Calculated properties

Na2ZrS3 in C2/m by r2SCANh -> theoretical minimum direct energy gap 2.90 eV, ρ 3.08 g/cm^3
VO(PO4) in Cmcm by r2SCANh -> theoretical minimum direct energy gap 1.56 eV, ρ 3.02 g/cm^3, ΔE vs. competing phases 88 meV per atom
La4BiSbO10 in P-1, spin polarization neglected by r2SCAN+rVV10 -> theoretical minimum direct energy gap 3.44 eV
CaReO3 in Pnma by HSE06 -> theoretical minimum direct energy gap 2.59 eV, ρ 7.79 g/cm^3, ΔE vs. competing phases 1 meV per atom
Ge3SiTe5 in P2_1/c by r2SCAN -> theoretical minimum direct energy gap 0.29 eV
ScGa2CrSe6 in Cm by r2SCAN+rVV10 -> theoretical minimum direct energy gap 0.88 eV
MgAl2O4 in P2_1 by r2SCAN -> theoretical minimum direct energy gap 3.85 eV
NaGaH4 in P21/c by HSE06 -> theoretical minimum direct energy gap 3.75 eV
corundum-type Mg4Ta2O9 by HSE06 -> theoretical minimum direct energy gap 5.98 eV
AlO(NO3) in P6_3/m by HSE06 -> theoretical minimum direct energy gap 5.40 eV
NaAgZr2N2S2 in Pm by r2SCANh -> theoretical minimum direct energy gap 2.74 eV, theoretical E_g (with SOC) 2.29 eV, ρ 4.95 g/cm^3, ΔE vs. competing phases 46 meV per atom
Cs3Cd2VSe6 in C2/c by HSE06 -> theoretical minimum direct energy gap 1.73 eV